First-principles data

With LDA, we obtain for LaSF (P4/nmm) (+1.5% biaxial strain in the (001) plane) a strain energy of 4.063 meV/atom and an average in-plane stress (tensile positive) of 2.318 GPa. Calculations on w-boron nitride (P6_3mc) ((10-10) biaxial strain, ε = +2%) with PET-OMat-S (machine-learned potential) yield a strain energy of 13.82 meV/atom and an average in-plane stress (tensile positive) of 17.90 GPa. With GFN1-xTB (tight binding), we obtain for Al2PAs (P-4m2) (-1% biaxial strain in the (001) plane) a strain energy of 1.296 meV/atom and an average in-plane stress (tensile positive) of -0.984 GPa. With PBEsol, we obtain for fcc silver ((001) biaxial strain, ε = +0.75%) (remark: doubtful: the k-mesh, or the interpolation on it, may be too coarse) a strain energy of -0.064 meV/atom and an average in-plane stress (tensile positive) of 0.082 GPa. With MEAM (force field), we obtain for B11 ZrAg (P4/nmm) (+2.4% uniaxial strain along [110]) a strain energy of 4.591 meV/atom and an applied uniaxial stress (σ > 0 for tension) of 3.057 GPa. With SevenNet-0 (machine-learned potential), we obtain for CrB-type niobium monoboride (uniaxial strain ε = +1% along [010]) a strain energy of 0.814 meV/atom and an applied uniaxial stress (σ > 0 for tension) of 2.258 GPa. With SevenNet-l3i5 (machine-learned potential), we obtain for B2 ruthenium aluminide (Pm-3m) (uniaxial strain ε = -0.8% along [110]) a strain energy of 0.434 meV/atom and an applied uniaxial stress (σ > 0 for tension) of -1.286 GPa. Calculations on silver aluminum sulfide (P3m1) (uniaxial strain ε = +1.5% along [0001]) with r2SCAN yield a strain energy of 2.061 meV/atom and an applied uniaxial stress (σ > 0 for tension) of 2.438 GPa. With PBEsol, we obtain for rock-salt PbSe (Fm-3m) (-1.5% biaxial strain in the (111) plane) a strain energy of 2.825 meV/atom and an average in-plane stress (tensile positive) of -1.045 GPa. Calculations on 2H-tin disulfide (P-3m1) (+1.6% biaxial strain parallel to (0001), zero out-of-plane strain) with PBE+D3 yield a strain energy of 5.299 meV/atom and an average in-plane stress (tensile positive) of 2.192 GPa. Calculations on half-Heusler lithium zinc phosphide (uniaxial strain ε = -0.5% along [001]) with r2SCAN+D3(BJ) yield a strain energy of 0.191 meV/atom and an applied uniaxial stress (σ > 0 for tension) of -0.712 GPa. Calculations on fluorite-type PtGa2 (Fm-3m) (-3% biaxial strain in the (110) plane) with PET-MAD-S 1.6 (machine-learned potential) yield a strain energy of 9.696 meV/atom and an average in-plane stress (tensile positive) of -3.584 GPa.